With transition-state theory with Eckart tunneling on ωB97M-V//ωB97X-D3(BJ), we obtain for the homogeneous gas reaction Al(C2H5)3 + NH2 → Al(CH3CH)(C2H5)2 + NH3 (abstraction route) (remark: in ωB97M-V at 300 °C it's limited by collisions, so only an upper bound; overstated, as the saddle lies below the reactants) a base-10 logarithm of the high-pressure-limit probability of reaction per collision at 100 °C of 0.0, a base-10 logarithm of the high-pressure-limit probability of reaction per collision at 200 °C of 0.0, a base-10 logarithm of the high-pressure-limit probability of reaction per collision at 300 °C of 0.0 and a base-10 logarithm of the high-pressure-limit probability of reaction per collision at 400 °C of -0.2.
With RPBE on r2SCAN+rVV10 geometries, we obtain for Nb adatom on suspended single-layer 1H-MoS2 with a single Re_Mo substitution (remark: the same calculation in r2SCAN+rVV10 missed its lab check) an energy at the top of the pass-through barrier, relative to the atom far from the sheet of -1.06 eV and an energy relative to an adatom on the pristine sheet at the transition state for passing through of 1.10 eV.
Calculations on a Ga atom (neighbours O at 1.83, 1.89 and 1.90 Å; H at 1.58 Å; nearest metal Zn at 3.04 Å; 1.58 Å from the defect) at an O vacancy holding one H (charge 0; as H on metal; the missing O was bonded to 2 Ga and 1 Zn; nearest metals Ga at 1.7 Å, Ga at 1.9 Å, Zn at 2.6 Å, Ga at 3.0 Å and Ga at 3.2 Å) in amorphous In-Ga-Zn oxide (In:Ga:Zn = 1:2:1) with LAK on r2SCAN geometries (remark: not checked against measurements; a learned potential made the glass; it may ionize in a larger cell; the isotropic part lacks core polarization; this form is never the stable one in HSE06) yield an isotropic ⁶⁹Ga hyperfine interaction A_iso of 590 MHz, a ⁶⁹Ga hyperfine tensor eigenvalue closest to zero of 570 MHz, a ⁶⁹Ga hyperfine principal value (intermediate in magnitude) of 571 MHz and a largest-magnitude principal component of the gallium-69 hyperfine interaction of 628 MHz.
Calculations on an ordered monolayer of the thiol C2H6S (R-SH → RS* + ½ H2, R = ethyl) on clean Ir(111) (5.24 molecules per nm², 1 per cell) with r2SCAN+rVV10 on rev-vdW-DF2 geometries (remark: not checked against measurements; a thicker slab probably binds a little more strongly) yield a monolayer formation energy per molecule from the uncoated substrate and the vapor (negative values favorable) of -1.85 eV.
With r²SCAN, we obtain for the O–H complex (O_As–H_i) in zinc-blende aluminum arsenide in F-43m (charge 0) a q_Bader(Al) for one atom 1.5 Å from the defect center of 2.12 e, a Bader charge of one Al atom 2.5 Å from the defect center (lower value of the 2 types at that distance) of 2.02 e, an Al Bader charge averaged over 2 atoms of the type with the higher signed value among 2 types 2.5 Å from the defect center of 2.11 e, a q_Bader(As) averaged over 2 atoms 3.5 Å from the defect center of -1.95 e, a q_Bader(As) averaged over 3 atoms 3.8 Å from the defect center of -1.96 e and a q_Bader(As) averaged over 2 atoms 3.9 Å from the defect center of -2.00 e.
Calculations on the Al–Al complex (Al_Si–Al_Si) in disilicon dinitride oxide in Cmc21 (charge +1, spin 3/2, about C1 symmetry, nucleus: Si with 1 O at 1.61 Å and 3 N at 1.70 to 1.77 Å, 3.51 Å from the atom with the most spin) with HSE06 (remark: the isotropic part lacks core polarization) yield an isotropic hyperfine interaction with the ²⁹Si nucleus of 8.86 MHz and an axial spin-dipolar term b of the ²⁹Si A-tensor (A∥ = a_iso + 2b) of -0.14 MHz.
Calculations on an O atom (bonded to 2 Ga and 1 Zn; 3.04 Å from the defect) at interstitial H (charge -1; as H on metal; nearest metals Zn at 1.7 Å, Zn at 1.7 Å, Zn at 3.2 Å, Ga at 3.3 Å and Ga at 3.3 Å) in amorphous ternary oxide containing gallium and zinc in a mole ratio of 1 to 1 with HSE06 on r2SCAN geometries (remark: such values missed their lab check; a learned potential made the glass; usually not the lowest form at this charge) yield a ¹⁷O quadrupole coupling C_Q (eQV_zz/h) of 5.49 MHz.
Calculations on a free-standing 0.7 nm thick (110) film of Nb in Im-3m (3 atomic layers, with 6.4 N atoms/nm² adsorbed in an ordered layer on the top face) with RPBE on rescaled r2SCAN geometries (remark: not checked against measurements) yield a nitrogen adsorption energy ΔE_ads per adatom (referenced to ½ N2, negative if favorable, without zero-point correction) of -1.57 eV.